Simulation summary

According to r2SCAN, the CuPt2Zn (001) surface (I4/mmm, no. 139) (top layer 2 Pt, then CuZn) has a WF of 5.66 eV. According to r2SCAN+rVV10, the BaHf4S8 (0001) surface (R-3m, no. 166) (top layer half a plane of Ba, then 4 S) has a WF of 1.92 eV. At the r2SCAN level, the (100) surface of Sc3InO (Pm-3m) (ending in Sc2O over ScIn) shows a WF of 3.11 eV. At the r2SCAN level, the Pd3Zn5 (001) surface (Cmmm, no. 65) (top layer PdZn3, then Pd2Zn2) shows a WF of 4.59 eV. At the r2SCAN level, the CeCu2Zn3 (10-10) surface (P6/mmm, no. 191) (top layer Cu, then 2 Zn) shows a WF of 4.04 eV. At the r2SCAN level, the (100) face of CaP3 (calcium triphosphide) (P-1, no. 2) (top layer half a plane of P, then Ca) shows a WF of 3.64 eV. According to r2SCAN, the Ga2Mg3PdY3 (0001) surface (P-62m, no. 189) (top layer Y3Pd, then Mg3Ga2) has a WF of 3.17 eV. At the r2SCAN level, the Al9Ca2Ir3 (100) surface (Cmcm, no. 63) (top layer CaIrAl2, then Al) shows a WF of 3.82 eV. At the r2SCAN level, the Al3MnNi2 (001) surface (P4/mmm, no. 123) (top layer Al, then Ni, Al and Ni) shows a WF of 4.09 eV. At the r2SCAN level, the (001) surface of Ta3W (Cmmm) (ending in Ta over W) shows a WF of 4.77 eV. At the r2SCAN level, the GaRhZr (11-20) surface (P-62m, no. 189) (top layer half a plane of Ga, then 2 Zr) shows a WF of 3.31 eV. According to r2SCAN, the ErZn12 (100) surface (I4/mmm, no. 139) (top layer half a plane of Zn, then Zn and 4 Zn) has a WF of 4.41 eV. At the r2SCAN level, the L12 Rh3Ti (100) surface (top layer TiRh, then 2 Rh) shows a WF of 4.78 eV. At the r2SCAN level, the (101) surface of D023 TiAl3 (I4/mmm) (ending in Al over Al, Al and Ti) shows a WF of 4.73 eV. At the r2SCAN level, the C3Fe17Y2 (11-20) surface (R-3m, no. 166) (top layer 2 Fe, then Fe) shows a WF of 4.15 eV. According to r2SCAN, the GdTl3 (110) surface (Pm-3m, no. 221) (top layer 2 Tl, then GdTl) has a WF of 3.85 eV.